Simulation summary

(2×1)-reconstructed Si(100) carrying one Cl on every dimer atom, etch step Cl2(g) → Cl (held as an anion, near the surface but with no covalent bond to it) + Cl (on the site's own Si and its neighbour Si), with the surface's Si-Si (the named bond) parted (the first reaction of Cl2 near the Si-Si dimer bond of (*Ge)(*Si)(*SiCl)SiCl; Ge in place of one of the site's Si neighbours), 1.18 nm² slab cell; r2SCAN+rVV10; zero-point correction to the activation barrier from the adsorbed state: -0.01 eV; zero-point energy correction to the transition-state energy, relative to the separated reactants: 0.00 eV; zero-point energy correction to the pre-reaction adsorption energy: 0.01 eV; reaction ZPE change, ΔZPE_rxn (product minus separated reactants): 0.03 eV
OH-terminated SiO<sub>2</sub>(101) (α-cristobalite, single silanols, 4.9 OH nm⁻²), etch step (*O)3Si(CF3) + HF(g) → (*O)3SiF + CHF3(g) (HF replacing CF3), A<sub>cell</sub> = 1.63 nm²; r2SCAN+rVV10; ZPE correction to the activation energy from the adsorbed state: -0.09 eV; ZPE correction to the transition-state energy relative to the separated reactants: 0.00 eV; ZPE correction to E<sub>ads</sub> (before reaction): 0.09 eV; ΔE<sub>ZPE</sub> (separated reactants → separated products): 0.13 eV